Calculated properties

HSE06 on r2SCAN geometries predicts that a Ga atom (bonded to 4 O; 3.80 Å from the defect) at interstitial H (charge -1; as H on metal; nearest metals In at 1.7 Å, Ga at 2.6 Å, In at 2.7 Å, Ga at 2.8 Å and Zn at 2.8 Å) in amorphous In-Ga-Zn oxide (In:Ga:Zn = 1:4:1) (remark: such values missed their lab check; a learned potential made the glass; usually not the lowest form at this charge) has a ⁷¹Ga QCC (C_Q) of -13.1 MHz. LAK on r2SCAN geometries predicts that a Ga atom (bonded to 5 O; to 4 O without the defect; 3.94 Å from the defect) at an O vacancy holding one H (charge +1; as H on metal; the missing O was bonded to 2 In and 2 Ga; nearest metals Ga at 1.9 Å, In at 2.1 Å, In at 2.3 Å, Ga at 2.5 Å and Ga at 3.7 Å) in amorphous indium gallium oxide with an atomic In:Ga ratio of 1:2 (remark: such values missed their lab check; a learned potential made the glass; the structure isn't a minimum in HSE06) has a ⁷¹Ga QCC (C_Q) of -22.4 MHz.